First-principles data

[HSE06 on r2SCAN geometries] amorphous InGaZnO4, O atom (bonded to 1 In, 1 Ga and 1 Zn; 3.78 Å from the defect) at interstitial H (charge +1; as a hydroxyl; nearest metals Ga at 2.4 Å, Zn at 2.5 Å, In at 2.7 Å, Ga at 2.8 Å and In at 3.1 Å) (remark: such values missed their lab check; a learned potential made the glass): C_Q(¹⁷O) = -5.79 MHz